DFT results

Within r2SCAN+rVV10, ZnEt2 adsorbed on β-Si3N4(0001) with 6.0 Cl and 6.0 NH per nm² (coverage 0.67 per nm², reacted: split into ZnC2H5Cl (with Cl from the surface, unbound) and C2H5 (on Si), 1 Zn-C bond opened) (remark: not checked against measurements; other products may be lower) is found to have a reactive adsorption energy from the gas (negative if exothermic) of -1.19 eV.